First-principles data

Within r2SCAN+D4, IBr (Cmcm) is found to have a chain binding energy of 71 meV/Å. demicheleite-(I) (BiSI) (Pnma) was studied in r2SCAN+rVV10, where its chain binding energy equals 311 meV/Å. Within r2SCAN+D4, Hg2SO4 (P2/c) is found to have a chain binding energy of 236 meV/Å and a dispersion-uncorrected chain binding energy E_b of 176 meV/Å.